According to RPBE-D3//r²SCAN+rVV10, AlCl3 adsorbed on germanium (100)-(2×1) terminated with one H per dimer atom (molecular adsorbate, areal density 0.78 nm⁻²) (remark: not checked against measurements; counts from the monomer, though the vapour can be largely dimers) has an adsorption energy (negative if bound) of -0.80 eV.

At the HSE06 on r²SCAN geometries level, an O atom (bonded to 1 In, 1 Ga and 1 Zn; 2.48 Å from the defect) at interstitial H (charge -1; as H on metal; nearest metals Zn at 1.6 Å, Zn at 1.7 Å, Zn at 3.0 Å, Ga at 3.1 Å and Zn at 3.2 Å) in am-InGaZnO4 (remark: such values missed their lab check; a learned potential made the glass; usually not the lowest form at this charge) shows a quadrupole coupling C_Q of ¹⁷O of 4.14 MHz.